Calculations on an O vacancy near the SiO<sub>2</sub>/polar-GaN interfaces (2.5 Å deep in a-SiO<sub>2</sub> on Ga-face GaN (0001), interface 1) with DFT-r2SCAN (remark: one site in one model; the defect moves or rebonds away from this site; the same calculation in HSE06 missed its lab check) yield an ε(+2/0) − E<sub>VBM</sub>, GaN of 1.08 eV.
Calculations on a near-interface O interstitial at Al<sub>2</sub>SiO<sub>5</sub> on GaN(0001) (3.1 Å into the amorphous Al2SiO5 from interface 2, the N face, (000-1), of GaN against Al2SiO5, bonded to 1 Al + 1 O at charge +1, bonded to 1 Al + 1 Si at charge -2) with DFT-r2SCAN (remark: one site in one model; includes a wider rearrangement of the stack; the defect moves or rebonds away from this site; the same calculation in HSE06 missed its lab check) yield an ε(0/-2) − E<sub>VBM</sub>, GaN of 1.18 eV.
Calculations on a near-interface V_Ga at HfO<sub>2</sub>/GaN(0001) (GaN side of interface 1, the Ga-face (0001) of GaN facing HfO<sub>2</sub>, 3.5 Å in, 4 N neighbours) with HISS (remark: one site in one model; a metastable level in HSE06; a broken-symmetry spin state; the same calculation in HSE06 missed its lab check) yield an ε(0/-1) − E<sub>VBM</sub>, GaN of 1.51 eV.
Calculations on an Al vacancy in the interfacial region of pseudomorphic Al<sub>0.25</sub>Ga<sub>0.75</sub>N on GaN(0001) (6.1 Å into Al<sub>0.25</sub>Ga<sub>0.75</sub>N from interface 2, N-face GaN (000-1) / Al<sub>0.25</sub>Ga<sub>0.75</sub>N, 4-fold N coordination) with HISS (remark: one site in one model; a metastable level in HSE06; a broken-symmetry spin state; the same calculation in HSE06 missed its lab check) yield an ε(+1/0) − E<sub>VBM</sub>, GaN of 1.37 eV.